With r2SCAN meta-GGA, we obtain for Ag<sub>3</sub>GeS<sub>4</sub> [#121] (remark: metallic, and in good metals electrons carry most of the heat) an electronic thermal conductivity by Wiedemann Franz at 300 K of 4.1 W/(m K), a bulk over shear modulus of 4.62, a longitudinal sound speed of 4.07 km/s, a transverse sound speed of 1.67 km/s, a mean sound speed of 1.89 km/s, a Debye temperature of 199 K and a minimum lattice thermal conductivity of 0.52 W/(m K).
With r2SCAN meta-GGA, we obtain for GaNTiV [#164] (remark: metallic, and in good metals electrons carry most of the heat) a bulk over shear modulus of 1.50, a longitudinal sound speed of 7.45 km/s, a transverse sound speed of 4.43 km/s, a mean sound speed of 4.90 km/s, a Debye temperature of 634 K and a minimum lattice thermal conductivity of 1.7 W/(m K).